Simulation summary

HSE06+D3, of the electrons alone, at long wavelengths predicts that ThBe2C2 (space group P-3m1) has a birefringence of 0.146 and a refractive index of 3.737.